DFT results

compound & symmetry & system & functional & remark & result \\
\hline
(20-1)-oriented monoclinic WBi2O6 surface & C2/m & - & band alignment in G0W0 (on r²SCAN's bands) & - & ionisation energy by G0W0 7.73 eV; electron affinity by G0W0 4.46 eV; barrier for holes from GaAs by G0W0 at the most stable face 2.00 eV; limiting barrier from GaAs by G0W0 -0.29 eV; barrier for electrons from GaAs by G0W0 at the most stable face -0.29 eV \\
InGa2N3 & Cmc21 & (310) surface & band alignment in G0W0 (on r²SCAN's bands) & about 0.4 eV more on a face of like energy & ionisation energy by G0W0 6.65 eV; electron affinity by G0W0 4.33 eV; margin for making oxygen at pH 7 by G0W0 1.39 eV \\
(001)-oriented CaC2-type BaO2 surface & - & - & band alignment in G0W0 (on r²SCAN's bands) & - & ionisation energy by G0W0 6.16 eV; electron affinity by G0W0 1.42 eV; barrier for holes from CdTe by G0W0 at the most stable face -0.14 eV; limiting barrier from CdTe by G0W0 -0.14 eV; barrier for electrons from CdTe by G0W0 at the most stable face 3.07 eV \\
ZnSbO2Cl & P21/m & (010) surface, atoms: as cut & band alignment in G0W0 (on r²SCAN's bands) & - & ionisation energy by G0W0 6.85 eV; electron affinity by G0W0 2.23 eV \\